Calculated properties

* Sc$_{5}$MgSb$_{6}$ in #12: r2SCAN+rVV10 n(Sc 3d) per atom summed over filled states 1.8, occupied Sc 3d band center relative to the Fermi level -1.81 eV, n(Sb 5s) per atom summed over filled states 1.6, occupied Sb 5s band center relative to the Fermi level -8.92 eV, n(Sb 5p) per atom summed over filled states 4.1, occupied Sb 5p band center relative to the Fermi level -2.06 eV
* CH$_{5}$Br$_{3}$SZn in #1: r2SCAN+rVV10 n(Zn 3d) per atom summed over filled states 10, occupied Zn 3d band center relative to the valence band maximum -5.59 eV, n(C 2p) per atom summed over filled states 3.4, n(H 1s) per atom summed over filled states 0.7, occupied H 1s band center relative to the valence band maximum -6.34 eV, n(S 3p) per atom summed over filled states 3.9
* Ba4N2ICl in R-3m: r2SCAN+rVV10 n(Cl 3p) per atom summed over filled states 5.7, occupied Cl 3p band center relative to the valence band maximum -4.83 eV
* SrLaO$_{2}$At in #11: r2SCAN+rVV10 n(La 5d) per atom summed over filled states 1.3, occupied La 5d band center relative to the valence band maximum -1.61 eV, n(La 4f) per atom summed over filled states 0.2, occupied La 4f band center relative to the valence band maximum -0.80 eV, n(O 2p) per atom summed over filled states 4.9, occupied O 2p band center relative to the valence band maximum -1.02 eV
* Ag$_{2}$TiV$_{2}$S$_{6}$ in #12: r²SCAN n(Ag 4d) per atom summed over filled states 9.8, occupied Ag 4d band center relative to the valence band maximum -4.12 eV, n(Ti 3d) per atom summed over filled states 2.6, occupied Ti 3d band center relative to the valence band maximum -3.50 eV, n(V 3d) per atom summed over filled states 3.7, occupied V 3d band center relative to the valence band maximum -2.20 eV
* BaCo$_{2}$Sn$_{2}$ in #15: r²SCAN n(Ba 5p) per atom summed over filled states 6.0, occupied Ba 5p band center relative to the Fermi level -13.64 eV, n(Co 3d) per atom summed over filled states 7.8, occupied Co 3d band center relative to the Fermi level -2.20 eV, n(Sn 5s) per atom summed over filled states 1.6, occupied Sn 5s band center relative to the Fermi level -7.51 eV
* MoIrGa in #107: r²SCAN n(Ga 4p) per atom summed over filled states 2.2, occupied Ga 4p band center relative to the Fermi level -4.87 eV
* KLiYF$_{5}$ in #14: r²SCAN n(K 3p) per atom summed over filled states 6.0, occupied K 3p band center relative to the valence band maximum -9.02 eV, n(Y 4d) per atom summed over filled states 1.0, occupied Y 4d band center relative to the valence band maximum -1.86 eV, n(F 2p) per atom summed over filled states 5.7, occupied F 2p band center relative to the valence band maximum -1.03 eV
* Yb$_{2}$Sn in #194: r²SCAN n(Sn 5p) per atom summed over filled states 2.9, occupied Sn 5p band center relative to the Fermi level -2.06 eV
* Sc$_{11}$In$_{9}$Ga$_{4}$ in #65: r²SCAN n(Sc 3d) per atom summed over filled states 1.9, occupied Sc 3d band center relative to the Fermi level -1.66 eV, n(In 5s) per atom summed over filled states 1.1, occupied In 5s band center relative to the Fermi level -6.12 eV, n(In 5p) per atom summed over filled states 2.3, occupied In 5p band center relative to the Fermi level -2.87 eV
* La$_{2}$IrGa$_{12}$ in #125: r²SCAN n(La 5d) per atom summed over filled states 2.2, occupied La 5d band center relative to the Fermi level -2.65 eV, n(La 4f) per atom summed over filled states 0.2, occupied La 4f band center relative to the Fermi level -1.54 eV, n(Ir 5d) per atom summed over filled states 8.1, occupied Ir 5d band center relative to the Fermi level -2.94 eV
* Mg$_{2}$RhGa in #194: r²SCAN n(Rh 4d) per atom summed over filled states 8.7, occupied Rh 4d band center relative to the Fermi level -2.43 eV, n(Ga 4s) per atom summed over filled states 1.4, occupied Ga 4s band center relative to the Fermi level -6.63 eV, n(Ga 4p) per atom summed over filled states 2.8, occupied Ga 4p band center relative to the Fermi level -2.88 eV
* La$_{4}$Pd$_{12}$Ge in #229: r²SCAN n(Ge 4s) per atom summed over filled states 1.3, occupied Ge 4s band center relative to the Fermi level -9.72 eV, n(Ge 4p) per atom summed over filled states 2.9, occupied Ge 4p band center relative to the Fermi level -3.62 eV
* beta-Mg$_{2}$P$_{2}$O$_{7}$: r²SCAN n(P 3p) per atom summed over filled states 1.1, occupied P 3p band center relative to the valence band maximum -5.45 eV, n(O 2p) per atom summed over filled states 5.2, occupied O 2p band center relative to the valence band maximum -2.85 eV
* La$_{2}$Pt$_{3}$Ge in #69: r²SCAN n(La 5d) per atom summed over filled states 2.0, occupied La 5d band center relative to the Fermi level -2.83 eV, n(La 4f) per atom summed over filled states 0.2, occupied La 4f band center relative to the Fermi level -2.13 eV, n(Pt 5d) per atom summed over filled states 9.0, occupied Pt 5d band center relative to the Fermi level -3.31 eV
* Cs3Au2F in Cmcm: r²SCAN n(Cs 5p) per atom summed over filled states 6.0, occupied Cs 5p band center relative to the valence band maximum -7.93 eV, n(Au 5d) per atom summed over filled states 10, occupied Au 5d band center relative to the valence band maximum -1.60 eV, n(F 2p) per atom summed over filled states 5.8, occupied F 2p band center relative to the valence band maximum -2.73 eV
* CoGe in P63/mmc: r²SCAN n(Co 3d) per atom summed over filled states 8.0, occupied Co 3d band center relative to the Fermi level -1.68 eV, n(Ge 4s) per atom summed over filled states 1.5, occupied Ge 4s band center relative to the Fermi level -8.84 eV, n(Ge 4p) per atom summed over filled states 2.8, occupied Ge 4p band center relative to the Fermi level -3.54 eV
* YInGa$_{2}$Br$_{6}$ in #146: r2SCAN+rVV10 n(Y 4d) per atom summed over filled states 1.7, n(In 5s) per atom summed over filled states 1.9, occupied In 5s band center relative to the valence band maximum -2.40 eV, n(In 5p) per atom summed over filled states 0.8, n(Ga 4s) per atom summed over filled states 1.9, occupied Ga 4s band center relative to the valence band maximum -3.15 eV
* Sr$_{2}$PtCuN in #123: r²SCAN n(Pt 5d) per atom summed over filled states 9.6, occupied Pt 5d band center relative to the Fermi level -2.23 eV, n(Cu 3d) per atom summed over filled states 9.5, occupied Cu 3d band center relative to the Fermi level -3.25 eV, n(N 2p) per atom summed over filled states 4.7, occupied N 2p band center relative to the Fermi level -2.95 eV
* C15H16N2O5S in P-1: r2SCAN+rVV10 n(C 2p) per atom summed over filled states 2.6, occupied C 2p band center relative to the valence band maximum -5.43 eV, n(H 1s) per atom summed over filled states 0.6, occupied H 1s band center relative to the valence band maximum -5.60 eV, n(O 2p) per atom summed over filled states 4.4, occupied O 2p band center relative to the valence band maximum -4.52 eV
* Pb2PtBr8 in C2/m: r2SCAN+rVV10 n(Pb 6s) per atom summed over filled states 2.0, occupied Pb 6s band center relative to the valence band maximum -6.75 eV, n(Pb 6p) per atom summed over filled states 1.4, n(Pt 5d) per atom summed over filled states 8.3, occupied Pt 5d band center relative to the valence band maximum -3.75 eV, n(Br 4p) per atom summed over filled states 5.3
* Sc$_{3}$SbTe$_{2}$ in #71: r2SCAN+rVV10 n(Te 5s) per atom summed over filled states 1.7, occupied Te 5s band center relative to the Fermi level -12.83 eV, n(Te 5p) per atom summed over filled states 4.7, occupied Te 5p band center relative to the Fermi level -4.51 eV
* Cd2ZnO3 in Imm2: r²SCAN n(Cd 4d) per atom summed over filled states 9.9, occupied Cd 4d band center relative to the valence band maximum -6.77 eV, n(Zn 3d) per atom summed over filled states 9.9, occupied Zn 3d band center relative to the valence band maximum -4.42 eV, n(O 2p) per atom summed over filled states 5.3, occupied O 2p band center relative to the valence band maximum -2.34 eV
* C₇H₃BaNO₄ in No. 15: r2SCAN+rVV10 n(N 2p) per atom summed over filled states 3.6, occupied N 2p band center relative to the valence band maximum -3.33 eV, n(H 1s) per atom summed over filled states 0.7, occupied H 1s band center relative to the valence band maximum -5.59 eV